Q: What does r2SCAN give for Ti2Mn2IrPtAl2 (space group #115) (remark: metallic, and in good metals electrons carry most of the heat)?
A: The B/G ratio is 1.90, the compressional wave velocity is 5.64 km/s, the sound velocity vT (shear mode) is 3.14 km/s, the mean acoustic wave velocity is 3.50 km/s, the Debye temperature is 431 K and the minimum lattice thermal conductivity is 1.1 W/mK.

Task: estimate the r2SCAN result for Ti4AuIn (space group #65) (remark: metallic, and in good metals electrons carry most of the heat).
Answer: B/G ratio 2.71, compressional wave velocity 4.83 km/s, sound velocity vT (shear mode) 2.40 km/s, mean acoustic wave velocity 2.69 km/s, Debye temperature 308 K and minimum lattice thermal conductivity 0.79 W/mK

Task: estimate the r2SCAN result for PrCoGa (space group Pnma) (remark: metallic, and in good metals electrons carry most of the heat).
Answer: B/G ratio 1.58, compressional wave velocity 4.13 km/s, sound velocity vT (shear mode) 2.42 km/s, mean acoustic wave velocity 2.68 km/s, Debye temperature 295 K and minimum lattice thermal conductivity 0.68 W/mK

Task: estimate the r2SCAN result for Ag3Zn2Al3 (space group P-1) (remark: metallic, and in good metals electrons carry most of the heat).
Answer: B/G ratio 3.26, compressional wave velocity 4.40 km/s, sound velocity vT (shear mode) 2.06 km/s, mean acoustic wave velocity 2.31 km/s, Debye temperature 274 K and minimum lattice thermal conductivity 0.75 W/mK

Task: estimate the r2SCAN result for K4NaNp3O12 (space group #229).
Answer: B/G ratio 1.93, compressional wave velocity 4.92 km/s, sound velocity vT (shear mode) 2.72 km/s, mean acoustic wave velocity 3.03 km/s, Debye temperature 361 K and minimum lattice thermal conductivity 0.92 W/mK

Task: estimate the r2SCAN+U result for MoP4O12 (space group C2/c).
Answer: B/G ratio 1.46, compressional wave velocity 5.05 km/s, sound velocity vT (shear mode) 3.03 km/s, mean acoustic wave velocity 3.35 km/s, Debye temperature 426 K and minimum lattice thermal conductivity 1.1 W/mK

Task: estimate the r2SCAN result for scandium(III) sulfide (space group #167).
Answer: B/G ratio 2.26, compressional wave velocity 6.92 km/s, sound velocity vT (shear mode) 3.65 km/s, mean acoustic wave velocity 4.08 km/s, Debye temperature 439 K and minimum lattice thermal conductivity 1.0 W/mK

Q: What does r2SCAN+rVV10 give for AgCuCdSiTe4 (space group I-4)?
A: The B/G ratio is 2.81, the compressional wave velocity is 3.63 km/s, the sound velocity vT (shear mode) is 1.78 km/s, the mean acoustic wave velocity is 2.00 km/s, the Debye temperature is 193 K and the minimum lattice thermal conductivity is 0.42 W/mK.